Formula	Space group	Case	Method	Remark	Result
reaction Ni(CH3CH(CH2)NCHCHNCH(CH3)CH3)(iPr-dad)* → Ni(iPr-dad)* + CH3CH(CH2)NCHCHNCH(CH3)CH3* on Ni-terminated δ-Ni2Si(100) (axes b < a < c)	-	iPr-dad: 1,4-diisopropyl-1,4-diazabutadiene	RPBE//rev-vdW-DF2	this method puts whole depositions too far uphill	reaction energy with each species adsorbed separately -0.93 eV
Si–O bond cleavage in Si(OH)3-OSi(OH)3 (a cluster model of SiO2) by H2O2 in aqueous solution with the reagent's O–O bond left intact	-	plus 3 explicit H2O, etchant conc. 1 M, proceeding associatively on a path other than the lowest found	ωB97M-V/C-PCM//B3LYP-D4	this method missed its lab check	largest free energy barrier at 25 °C measured from the reactants or any preceding minimum 89.0 kJ/mol
rhodium aluminide	#221	fluorine atoms randomly occupying rhodium lattice sites, c = 2.8/100 per lattice site, or 6% relative to Rh sites only	DFT (PBEsol)	many defects may have changed form on relaxing	shortest F–F distance 2.18 Å; closest F···Rh contact 2.46 Å; closest F···Al contact 1.89 Å; shortest Rh–Rh distance 2.83 Å; closest Rh···Al contact 2.45 Å; shortest Al–Al distance 2.72 Å
H2 on unpassivated CoSi2(111), Si-Co-Si trilayer-terminated	-	intact molecule, surface coverage 0.91 nm^-2	vdW-DF2	not checked against measurements; at best metastable, as a reacted form is lower in r2SCAN+rVV10	adsorption energy E_ads (negative = exothermic) -0.06 eV